Calculated properties

r2SCAN meta-GGA gives Sr3Zn4Ga4 [Immm] a formation energy of -0.42 eV per atom.

r2SCAN meta-GGA gives Ni2Pt2SnSi [P4mm] a formation energy of -0.42 eV per atom.

r2SCAN meta-GGA predicts that SrCuSbOSe2 [P21/m] has a formation energy of -1.30 eV per atom.

r2SCAN meta-GGA gives Ba2Cu2RuO6 [C2/m] a formation energy of -1.69 eV per atom.

r2SCAN meta-GGA gives Sc2HfAlN [P4/mmm] a formation energy of -1.08 eV per atom.

r2SCAN meta-GGA gives NaPb2RhO6 [R3] a formation energy of -1.15 eV per atom.

r2SCAN+U gives TmFeO3 [P63cm] a formation energy of -2.92 eV per atom.

r2SCAN meta-GGA predicts that Sc4MgPt5 [P4/mmm] has a formation energy of -1.24 eV per atom.

r2SCAN+U predicts that CuCrO3 [C2/m] has a formation energy of -1.51 eV per atom.

r2SCAN+rVV10 predicts that Cs2KYAs2 [Ibam] has a formation energy of -0.94 eV per atom.

r2SCAN meta-GGA gives ZrPd2Pt5 [I4/mmm] a formation energy of -0.59 eV per atom.

r2SCAN+rVV10 gives Rb2NaBP2 [C2/m] a formation energy of -0.53 eV per atom.

r2SCAN meta-GGA gives Cr2Ni6Pd [C2/m] a formation energy of 0.04 eV per atom.

r2SCAN+rVV10 gives Tl3Sc3HfSe8 [R-3m] a formation energy of -1.47 eV per atom.

r2SCAN+rVV10 predicts that Ag5ICl8 [I-4m2] has a formation energy of -0.51 eV per atom.

r2SCAN meta-GGA predicts that Y2Pd5Au [Pbam] has a formation energy of -0.91 eV per atom.